Simulation summary

Crystal	Space group	Functional	Density of states within about 0.4 eV of the Fermi energy [states/eV per atom]
CaMgCu	P31m	DFT-r2SCAN	0.572
Ta2W3Mo2	C2/m	r2SCAN-L	0.463